Simulation summary

At the DFT-PBEsol level, Ge substituting for Ta in GdTaO4 (space group P2/c) (1 in 4) shows a lattice constant a of 5.084 Å, a b of 5.431 Å, a cell length c of 5.347 Å, a ⟨dNN⟩ (dopant site, 6-fold coordination) of 2.077 Å and a volumetric strain based on volume per atom of -1.357 %.

According to BEEF-vdW, the (100) surface of Ir8Cu (space group I4/mmm) (16.2 Å film) has a WF of 5.13 eV.

According to DFT-r2SCAN, a substitutional hafnium impurity at the yttrium site in orthorhombic perovskite yttrium scandate (1 in 8) has a total magnetic moment per cell of 1 Bohr magnetons and a highest spin magnetic moment among all atomic sites of 0.200 Bohr magnetons.

According to DFT-PBEsol, the (110) surface of NbNi (space group P4/mmm) (5.7 Å film) has a WF of 4.16 eV.

At the DFT-r2SCAN level, NbMoIr4Al2 (space group No. 123) shows a volume per atom of 14.4 Å³/atom.

At the HSE06+D3(BJ) level, a neutral I-on-Br antisite (site 2 of 3) in Zr2IBr5 (space group Amm2) (32-atom cell) shows a calculated maximum bandgap in the neighbourhood of the Fermi energy of 1.056 eV and a calculated gap between the highest occupied and lowest unoccupied levels of 0.842 eV.

According to DFT-PBEsol, CaIn2As2O7 (space group R32) has an ε∞ (isotropic average) of 3.529 and a long-wavelength index of refraction (isotropic average) of 1.879.

According to r²SCAN+D3(BJ), neutral interstitial hydrogen in W3VS5Se3 (space group No. 156) (36-atom cell) has an electronic DOS in a window of about ±0.4 eV centered on the Fermi energy of 0.099 states/eV per atom, a spin polarization near the Fermi level of -21.61 %, a total magnetic moment per cell of 1.751 Bohr magnetons and a highest spin magnetic moment among all atomic sites of 0.503 Bohr magnetons.

At the DFT-PBEsol level, the (11-20) surface of La2NiTiO6 (space group No. 148) (8.3 Å film) (remark: not the ground state) shows a calculated bandgap energy of 0.35 eV.

According to DFT-PBEsol, the (010) surface of MgMnZn6 (space group Amm2) (8.3 Å film) has a specific surface energy of 1.09 J m⁻².

According to MACE-MPA-0 (machine-learned potential), a neutral germanium-site vacancy (site 5 of 11) in Ge11SiC4 (space group No. 6) (48-atom cell, from the pure elements) has an energy of formation of -0.20 eV.

According to r²SCAN+rVV10, a neutral sulfur-site vacancy (site 1 of 6) in NbWS3Se (space group No. 156) (48-atom cell) has an electronic DOS in a window of about ±0.4 eV centered on the Fermi energy of 0.393 states/eV per atom.

At the DFT-HSE06 level, the (11-20) surface of CoPt2Ni2Si4 (space group No. 156) (3.9 Å film) shows a WF of 4.77 eV.

According to TASK, the (11-20) surface of Ba6IrPt (space group No. 148) (11.4 Å film) has an electronic DOS in a window of about ±0.2 eV centered on the Fermi energy of 0.827 states/eV per atom.

At the DFT-HSE06 level, the (1 1 0) surface of Ga2SnTe (space group No. 122) (10.9 Å film) shows an electron affinity of 3.75 eV.

According to DFT (LDA), Zr6FeGaSn (space group P-6) (remark: doubtful: the average over energy may be far from the value at the Fermi level itself, and can even change the other way) has an electronic DOS in a window of about ±0.4 eV centered on the Fermi energy of 1.070 states/eV per atom.

At the DFT-PBEsol level, In7GaAs6Sb2 (space group No. 6) shows a calculated gap between the highest occupied and lowest unoccupied levels of 0.000 eV.

At the DFT-r2SCAN level, a neutral Ga-on-Cr antisite in Cr2GaC (space group R-3m) (28-atom cell, from the pure elements) (remark: doubtful: it includes the strain energy of another functional's geometry) shows an energy of formation of 1.01 eV.

According to DFT-r2SCAN, Ti8CdCu3 (space group No. 12) has an electronic DOS in a window of about ±0.4 eV centered on the Fermi energy of 0.791 states/eV per atom.

At the WC level, the (110) surface of Ti2InAl (space group P4/mmm) (8.1 Å film) (remark: doubtful: it includes the strain energy of another functional's geometry) shows a specific surface energy of 1.60 J m⁻².

According to r²SCAN+rVV10, a neutral lithium-site vacancy in Li2FeBr4 (space group No. 65) (28-atom cell) has a total magnetic moment per cell of 17 Bohr magnetons and a highest spin magnetic moment among all atomic sites of 3.733 Bohr magnetons.

According to DFT-PBEsol, Al substituting for Pt in RuPt (space group P4/nmm) (1 in 16) has an electronic DOS in a window of about ±0.4 eV centered on the Fermi energy of 0.889 states/eV per atom.

At the DFT-HSE06 level, neutral antisite silver on the nickel sublattice (6-fold site) in AgNi5Se8 (space group No. 119) (28-atom cell, from the pure elements) (remark: doubtful: it includes the strain energy of another functional's geometry) shows an energy of formation of 1.85 eV.

According to DFT-PBEsol, Pt2Ag3 (space group I4/mmm) has a volume per atom of 15.8 Å³/atom.

According to DFT-HSE06, Zr substituting for W (12-fold site) in W (space group Pm-3n) (1 in 32) has an electronic DOS in a window of about ±0.4 eV centered on the Fermi energy of 0.363 states/eV per atom.

According to r²SCAN+rVV10, a neutral Al-on-As antisite (site 1 of 4) in GaAl6As7 (space group I-4m2) (28-atom cell) (remark: doubtful: the moment doesn't fit the electron count, so bands are partly filled on this k-mesh) has a total magnetic moment per cell of 1 Bohr magnetons and a highest spin magnetic moment among all atomic sites of 0.165 Bohr magnetons.

According to DFT-HSE06, a substitutional arsenic impurity at the silicon site (site 9 of 9) in Ge7Si9 (space group No. 8) (1 in 27) has a calculated maximum bandgap in the neighbourhood of the Fermi energy of 0.922 eV and a calculated gap between the highest occupied and lowest unoccupied levels of 0.000 eV.

At the BEEF-vdW level, PtAu (space group No. 129) (remark: doubtful: it includes the strain energy of another functional's geometry) shows a ΔHf of 0.08 eV atom⁻¹.

According to MVS, a 2D form of silicon monoselenide (space group No. 36) (1 layer) has an electron effective mass of 0.34 m_e.

According to DFT-r2SCAN, the (110) surface of Ti3Ta2Ru4Co (space group P4mm) (6.4 Å film) has an avg. NN distance rNN of 2.586 Å, an extent of the slab's atomic coordinates along the surface normal of 4.597 Å and a shortest interatomic distance of 2.367 Å.

According to N12, a substitutional copper impurity at the rhodium site in NbRh (space group No. 123) (1 in 16) has an electronic DOS in a window of about ±0.4 eV centered on the Fermi energy of 0.893 states/eV per atom.

At the HISS+SOC level, the (0 1 0) surface of Zn3SeTe2 (space group No. 9) (18.8 Å film) (remark: doubtful: it includes the strain energy of another functional's geometry) shows a specific surface energy of 0.35 J m⁻².